Q: What does rMS-RPBEl give for AuPt3 (Pmmm)?
A: The DOS near E$_F$ (about ±0.2 eV) is 1.370 states/eV per atom and the ⟨v$_F$⟩ is 3.243 10⁵ m/s.

Task: estimate the r2SCAN meta-GGA result for Al$_3$Ru (Pmmn, orthorhombic) (in the AgAl$_3$ lattice).
Answer: DOS near E$_F$ (about ±0.2 eV) 0.598 states/eV per atom

Task: estimate the AM05 result for MgLi (P-6m2, hexagonal).
Answer: DOS near E$_F$ (about ±0.2 eV) 0.482 states/eV per atom, free-carrier plasma energy averaged over all directions 6.927 eV, basal-plane Drude plasma energy ħω_p 7.331 eV, free-carrier plasma energy in the c direction 6.040 eV, (ρλ)_avg over directions 9.474 10⁻¹⁶ Ω m² and resistivity–mean free path product in the basal plane 8.432 10⁻¹⁶ Ω m²

Q: What does MN12-SX give for PdYP (P6$_3$/mmc, hexagonal) (in the LaPdP lattice)?
A: The DOS near E$_F$ (about ±0.2 eV) is 0.238 states/eV per atom.